| Compound | Symmetry | Functional | Result |
|---|---|---|---|
| Y₂NbIr₄Ge₃ | P4̄m2 | r2SCAN | average partial charge on yttrium by Bader partitioning 1.81 e; average partial charge on niobium by Bader partitioning 1.25 e; average partial charge on iridium by Bader partitioning -1.32 e; average partial charge on germanium by Bader partitioning 0.14 e |
| LaZn₃N₃ | P6₃/mmc | r2SCAN | average partial charge on lanthanum by Bader partitioning 1.78 e; average partial charge on zinc by Bader partitioning 1.00 e; average partial charge on nitrogen by Bader partitioning -1.60 e |
| C16H12ClFO2S | P-1 | r²SCAN+rVV10 | average partial charge on carbon by Bader partitioning 0.07 e; average partial charge on hydrogen by Bader partitioning 0.07 e; average partial charge on oxygen by Bader partitioning -1.24 e; average partial charge on sulfur by Bader partitioning 1.38 e; average partial charge on chlorine by Bader partitioning -0.25 e; average partial charge on fluorine by Bader partitioning -0.70 e |
| V₉S₈ | P1 | r2SCAN | average partial charge on vanadium by Bader partitioning 1.05 e; average partial charge on sulfur by Bader partitioning -1.18 e |
| SbOF₃ | P4₂/mnm | r²SCAN+rVV10 | average partial charge on antimony by Bader partitioning 3.33 e; average partial charge on oxygen by Bader partitioning -1.26 e; average partial charge on fluorine by Bader partitioning -0.69 e |
| Y₆CO₅ | C2/m | r2SCAN | average partial charge on yttrium by Bader partitioning 1.74 e; average partial charge on carbon by Bader partitioning -2.46 e; average partial charge on oxygen by Bader partitioning -1.59 e |
| MoCoP | P6̄2m | r2SCAN | average partial charge on molybdenum by Bader partitioning 0.82 e; average partial charge on cobalt by Bader partitioning -0.01 e; average partial charge on phosphorus by Bader partitioning -0.81 e |
| HgZrTeO₆ | P3̄1c | r2SCAN | average partial charge on mercury by Bader partitioning 1.24 e; average partial charge on zirconium by Bader partitioning 2.69 e; average partial charge on tellurium by Bader partitioning 3.42 e; average partial charge on oxygen by Bader partitioning -1.23 e |
| CaGa₆Se₁₀ | C2 | r²SCAN+rVV10 | average partial charge on calcium by Bader partitioning 1.51 e; average partial charge on gallium by Bader partitioning 1.05 e; average partial charge on selenium by Bader partitioning -0.78 e |
| Sc5CuAu4 | P4/mmm | r2SCAN | average partial charge on scandium by Bader partitioning 1.62 e; average partial charge on copper by Bader partitioning -1.44 e; average partial charge on gold by Bader partitioning -1.67 e |
| MgAg₂Ga | P4/mmm | r2SCAN | average partial charge on magnesium by Bader partitioning 1.58 e; average partial charge on silver by Bader partitioning -0.80 e; average partial charge on gallium by Bader partitioning 0.02 e |
| Li2SbSe3 | C2/m | r2SCAN | average partial charge on lithium by Bader partitioning 0.90 e; average partial charge on antimony by Bader partitioning 1.17 e; average partial charge on selenium by Bader partitioning -0.99 e |
| BaCuTaSe₄ | P2₁/m | r²SCAN+rVV10 | average partial charge on barium by Bader partitioning 1.54 e; average partial charge on copper by Bader partitioning 0.32 e; average partial charge on tantalum by Bader partitioning 1.75 e; average partial charge on selenium by Bader partitioning -0.90 e |
| MoIr₅Ga₄ | P4/mmm | r2SCAN | average partial charge on molybdenum by Bader partitioning 0.98 e; average partial charge on iridium by Bader partitioning -0.88 e; average partial charge on gallium by Bader partitioning 0.86 e |
| Sr4Ca3Ir2 | C2/m | r2SCAN | average partial charge on strontium by Bader partitioning 0.92 e; average partial charge on calcium by Bader partitioning 0.69 e; average partial charge on iridium by Bader partitioning -2.87 e |
| C₂₆H₁₈Br₂Cl₂CuN₄O₆S₂ | P1̄ | r²SCAN+rVV10 | average partial charge on nitrogen by Bader partitioning -0.86 e; average partial charge on hydrogen by Bader partitioning 0.14 e; average partial charge on copper by Bader partitioning 1.14 e; average partial charge on carbon by Bader partitioning 0.09 e; average partial charge on oxygen by Bader partitioning -1.32 e; average partial charge on sulfur by Bader partitioning 3.00 e |
| La₁₂Ir₆In | Im3̄ | r2SCAN | average partial charge on lanthanum by Bader partitioning 1.08 e; average partial charge on iridium by Bader partitioning -1.75 e; average partial charge on indium by Bader partitioning -1.82 e |
| Hf₂GaAl | P2₁/m | r2SCAN | average partial charge on hafnium by Bader partitioning 1.03 e; average partial charge on gallium by Bader partitioning -1.77 e; average partial charge on aluminum by Bader partitioning -0.28 e |
| La₄FeAg | C2/c | r2SCAN | average partial charge on lanthanum by Bader partitioning 0.74 e; average partial charge on iron by Bader partitioning -1.38 e; average partial charge on silver by Bader partitioning -1.59 e |
| K₆PbBr₈ | R3̄ | r²SCAN+rVV10 | average partial charge on potassium by Bader partitioning 0.84 e; average partial charge on lead by Bader partitioning 1.16 e; average partial charge on bromine by Bader partitioning -0.78 e |
| AgAlSnS₄ | I4̄ | r2SCAN | average partial charge on silver by Bader partitioning 0.45 e; average partial charge on aluminum by Bader partitioning 2.34 e; average partial charge on tin by Bader partitioning 1.61 e; average partial charge on sulfur by Bader partitioning -1.10 e |
| AuGaTe₂ | Pna2₁ | r²SCAN+rVV10 | average partial charge on gold by Bader partitioning -0.24 e; average partial charge on gallium by Bader partitioning 0.68 e; average partial charge on tellurium by Bader partitioning -0.22 e |
| Sc₅P₃ | P6₃/mcm | r2SCAN | average partial charge on scandium by Bader partitioning 1.35 e; average partial charge on phosphorus by Bader partitioning -2.15 e |
| Hf₃Mn₄P₄ | Immm | r2SCAN | average partial charge on hafnium by Bader partitioning 1.61 e; average partial charge on manganese by Bader partitioning 0.35 e; average partial charge on phosphorus by Bader partitioning -1.56 e |
| KScBr4 | C2/c | r²SCAN+rVV10 | average partial charge on potassium by Bader partitioning 0.86 e; average partial charge on scandium by Bader partitioning 1.92 e; average partial charge on bromine by Bader partitioning -0.70 e |
| Sc2ZrNi2 | P4/mbm | r2SCAN | average partial charge on scandium by Bader partitioning 1.46 e; average partial charge on zirconium by Bader partitioning 0.58 e; average partial charge on nickel by Bader partitioning -1.75 e |
| W₂Ni₂₁B₆ | Fm3̄m | r2SCAN | average partial charge on tungsten by Bader partitioning 0.91 e; average partial charge on nickel by Bader partitioning -0.01 e; average partial charge on boron by Bader partitioning -0.27 e |
| (NH₄)₂Ge₇O₁₅ | C2/c | r2SCAN | average partial charge on nitrogen by Bader partitioning -1.19 e; average partial charge on hydrogen by Bader partitioning 0.51 e; average partial charge on germanium by Bader partitioning 2.52 e; average partial charge on oxygen by Bader partitioning -1.29 e |
| La₂Ru₂Si₂B | C2/m | r2SCAN | average partial charge on lanthanum by Bader partitioning 1.55 e; average partial charge on ruthenium by Bader partitioning -1.10 e; average partial charge on silicon by Bader partitioning -0.21 e; average partial charge on boron by Bader partitioning -0.47 e |
| FeAu2CrS4 | P-3m1 | r2SCAN | average partial charge on iron by Bader partitioning 1.01 e; average partial charge on gold by Bader partitioning 0.18 e; average partial charge on chromium by Bader partitioning 1.41 e; average partial charge on sulfur by Bader partitioning -0.69 e |
| Fe₃Co | Pmma | r2SCAN | average partial charge on iron by Bader partitioning 0.07 e; average partial charge on cobalt by Bader partitioning -0.20 e |
| Cs2CrCl4 | I4/mmm | r²SCAN+U+rVV10 | average partial charge on cesium by Bader partitioning 0.86 e; average partial charge on chromium by Bader partitioning 1.39 e; average partial charge on chlorine by Bader partitioning -0.78 e |